Calculated properties

- BaNb2O4 (Pbcm): DFT-r2SCAN elastic tensor component C11 321 GPa, elastic tensor component C12 59.6 GPa, elastic tensor component C13 108 GPa, elastic tensor component C22 309 GPa, elastic tensor component C23 52.3 GPa, elastic tensor component C33 315 GPa
- Fe₇(AsO₄)₆ (P-1): r²SCAN+U elastic tensor component C11 223 GPa, elastic tensor component C12 74.3 GPa, elastic tensor component C13 66.0 GPa, elastic tensor component C22 174 GPa, elastic tensor component C23 67.1 GPa, elastic tensor component C33 135 GPa
- C₂₀H₂₀S₂ (P-1): r²SCAN+rVV10 elastic tensor component C24 -1.0 GPa, elastic tensor component C25 -3.6 GPa, elastic tensor component C26 4.6 GPa, elastic tensor component C34 -4.3 GPa, elastic tensor component C35 -7.1 GPa, elastic tensor component C36 5.1 GPa
- BaCaZnSe3 (Cmcm): r²SCAN+rVV10 elastic tensor component C11 88.8 GPa, elastic tensor component C12 32.5 GPa, elastic tensor component C13 17.1 GPa, elastic tensor component C22 66.4 GPa, elastic tensor component C23 19.5 GPa, elastic tensor component C33 67.2 GPa